Computed values

| formula | case | method | remark | diffusion energy barrier [eV] |
|---|---|---|---|---|
| one chlorine atom introduced into the amorphous TiN structure | averaged over structural models, ZPE neglected | PBEsol on rescaled r2SCAN geometries | not checked against measurements; the glass itself settled at a site, which makes this unsure; a most stable site has a host atom moved to another place, and a lower one may have been missed; one hop may have a higher saddle; an unconverged hop may be higher; a site's energy may be too low, if the glass itself settled; the chain of hops may not join up in DFT; for H in metallic glasses such barriers are mostly above the measured ones; a learned potential made the glass | 4.05 |
| one nitrogen atom introduced into the amorphous Ta<sub>50</sub>Si<sub>20</sub>N<sub>30</sub> structure | averaged over structural models, ZPE neglected | RPBE on rescaled r2SCAN geometries | not checked against measurements; the glass itself settled at a site, which makes this unsure; exchange with the host's own atoms wasn't searched, and may be easier; for H in metallic glasses such barriers are mostly above the measured ones; a learned potential made the glass | 2.07 |
| one carbon atom introduced into the amorphous TiN structure | one cell, TS of the lowest-barrier percolation pathway, neighbors N–1.44 Å, Ti–2.00/2.08/2.24/2.26/2.35 Å, ZPE neglected | RPBE on rescaled r2SCAN geometries | not checked against measurements; a site's energy may be too low, if the glass itself settled; a most stable site has a host atom moved to another place, and a lower one may have been missed; for H in metallic glasses such barriers are mostly above the measured ones; a learned potential made the glass | 3.32 |
| one argon atom introduced into the amorphous MoN structure | in one cell, at the highest saddle of the easiest endless path, with nearby atoms Mo 2.30, N 2.39, N 2.42, Mo 2.50, N 2.51 Å away, without zero-point energy | RPBE on rescaled r2SCAN geometries | not checked against measurements; the glass itself settled at a site, which makes this unsure; a saddle's energy may be too low, if the glass itself settled; a most stable site has a host atom moved to another place, and a lower one may have been missed; for H in metallic glasses such barriers are mostly above the measured ones; a learned potential made the glass | 4.66 |
| one bromine atom introduced into the amorphous Ti<sub>35</sub>Si<sub>22</sub>N<sub>43</sub> structure | averaged over structural models, ZPE neglected | RPBE on rescaled r2SCAN geometries | not checked against measurements; a site's energy may be too low, if the glass itself settled; a saddle's energy may be too low, if the glass itself settled; a most stable site has a host atom moved to another place, and a lower one may have been missed; leaves out a cell with no converged saddle; for H in metallic glasses such barriers are mostly above the measured ones; a learned potential made the glass | 4.72 |
| one chlorine atom introduced into the amorphous Ir<sub>45</sub>Ta<sub>55</sub> structure | in one cell, at the highest saddle of the easiest endless path, with nearby atoms Ta 2.33, Ta 2.36, Ta 2.38, Ta 2.46, Ir 2.51 Å away, without zero-point energy | r2SCAN | not checked against measurements; the glass itself settled at a site, which makes this unsure; a most stable site has a host atom moved to another place, and a lower one may have been missed; an unconverged hop may be higher; for H in metallic glasses such barriers are mostly above the measured ones; a learned potential made the glass | 3.42 |
| an extra Ar atom in amorphous WN | mean over cells, without zero-point energy | PBEsol on rescaled r2SCAN geometries | not checked against measurements; a most stable site has a host atom moved to another place, and a lower one may have been missed; leaves out a cell with no converged saddle; for H in metallic glasses such barriers are mostly above the measured ones; a learned potential made the glass | 4.68 |
| one chlorine atom introduced into the amorphous TiSi structure | in one cell, at the highest saddle of the easiest endless path, with nearby atoms Ti 2.27, Ti 2.32, Ti 2.34, Ti 2.51, Si 2.60 Å away, without zero-point energy | PBEsol on rescaled r2SCAN geometries | not checked against measurements; a site's energy may be too low, if the glass itself settled; a most stable site has a host atom moved to another place, and a lower one may have been missed; for H in metallic glasses such barriers are mostly above the measured ones; a learned potential made the glass | 2.83 |
| one boron atom introduced into the amorphous Ti<sub>35</sub>Al<sub>15</sub>N<sub>50</sub> structure | averaged over structural models, ZPE neglected | PBEsol on rescaled r2SCAN geometries | not checked against measurements; the glass itself settled at a site, which makes this unsure; the glass itself settled at a saddle, which makes this unsure; a most stable site has a host atom moved to another place, and a lower one may have been missed; a site's energy may be too low, if the glass itself settled; a cell of the glass isn't fully settled; the settled glass's own saddles weren't calculated, which makes the barrier unsure; for H in metallic glasses such barriers are mostly above the measured ones; a learned potential made the glass | 3.07 |